DFT results

Ta on Ir's site in amorphous Ir45Ta55, mean over sites / r²SCAN (remark: not checked against measurements; a learned potential made the glass; some hops end in hardly any well; only 1 site gave a value; sites were chosen for an easy hop of the host's atom) / barrier to hop into a neighbouring Ir vacancy 0.18 eV